At the r2SCAN meta-GGA level, Pb at the Mg position (Pb(Mg)) in rock-salt magnesium oxide (net charge +2 e) shows a distance from Pb to O (the 6 nearest O) of 2.14 Å and a stretching force constant between Pb and O (the 6 nearest O) of 8.9 eV/Å².